At the DFT-LDA level, trigonal TaWS₂Se₂ in No. 164 shows a density of states within about 0.4 eV of the Fermi energy of 0.318 states/eV per atom.
At the SevenNet-0 (machine-learned potential) level, tetragonal Ti₂HfN₃ in No. 139 shows a frequency of the lowest Γ-point optical mode (negative values denote imaginary frequencies) of 106.2 1/cm.
According to DFT (PBE), tetragonal NiFeO₂ in No. 123 (-2.25% biaxial strain in the (001) plane) has a density of states within about 0.2 eV of the Fermi energy of 0.962 states/eV per atom, an average Fermi velocity of 1.397 10⁵ m/s, a spin polarization near EF of -87.18 % and a largest on-site spin moment of 3.683 μB.
According to DFT (PBEsol), wurtzite GaP (+2.4% uniaxial strain along [11-20]) has an average lateral strain of -0.528 %.